Task: estimate the MACE-MPA-0 (machine-learned potential) result for V4Al2CO (P-3m1).
Answer: c44 125.2 GPa

Task: estimate the DFT-PBEsol result for Ta2S5 (P2/m) (at a pressure of 3 GPa).
Answer: a-axis lattice constant 4.811 Å, b lattice parameter 4.692 Å, c lattice constant 7.534 Å, density 5.378 g/cm³ and average nearest-neighbor distance 2.351 Å

Task: estimate the DFT-PBEsol result for Mg2GeSiO6 (R3).
Answer: hole effective mass (harmonic mean over directions) 2.185 m_0, polycrystalline shear modulus in the Voigt-Reuss-Hill approximation 110.2 GPa, polycrystalline Young's modulus (Hill) 276.1 GPa, c11 392.1 GPa and c12 143.0 GPa

Q: What does EAM (force field) give for FePtNi2 (Fm-3m) (remark: without LO-TO splitting)?
A: The highest phonon wavenumber at q = 0 (without LO–TO splitting) is 269 cm-1.